HSE predicts that Cu2ScInW4O16 (space group C2) has an In–neighbour distance averaged over the 6 closest atoms of 2.158 Å and a Sc–neighbour distance averaged over the 6 closest atoms of 2.120 Å.